Calculated properties

DFT-PBE predicts that chalcopyrite AgInS2 (space group I-42d) has a ΔEf of -0.43 eV atom⁻¹.

DFT-PBE gives HfTiBN (space group R3m, no. 160) a ΔEf of -1.18 eV atom⁻¹.

DFT-PBEsol gives ordered Al0.25In1.75O3 (space group P1, no. 1) a ΔEf of -1.80 eV atom⁻¹.

DFT-PBE gives LaGe2TaO8 (space group I-4m2) a ΔEf of -2.26 eV atom⁻¹.

DFT-PBEsol predicts that MgZnO2 (space group P4/mmm) has a ΔEf of -2.08 eV atom⁻¹.

DFT-PBE gives InGaAl2P4 (space group Pm, no. 6) a ΔEf of -0.46 eV atom⁻¹.

PET-MAD-S 1.6+D3(BJ) (machine-learned potential) predicts that CaMg3Cl8 (space group C2/m, no. 12) has a ΔEf of -2.35 eV atom⁻¹.

DFT-PBEsol predicts that AgHf2N3 (space group R-3m, no. 166) has a ΔEf of -1.32 eV atom⁻¹.